Computed values

Formula  Space group  System  Method  Remark  ΔE_sub [eV]
ZnInGeAs3  Cm  Bi substituting for Zn, 1 in 6  MACE-MPA-0 (machine-learned potential)  -  1.5
kusachiite (CuBi2O4)  -  Se replacing O, 1 in 16  DFT (LDA)  not the ground state; doubtful: it includes the strain energy of another functional's geometry  3.0
hexagonal Ga2S3  P61  Bi replacing S (site 3 of 3), 1 in 18  DFT (LDA)  doubtful: it includes the strain energy of another functional's geometry  2.2
CuLaO3  R-3c  Co replacing Cu, 1 in 8  DFT-r2SCAN  doubtful: the cells may be in different spin or electronic states, so their differences needn't come from the stated change  -2.2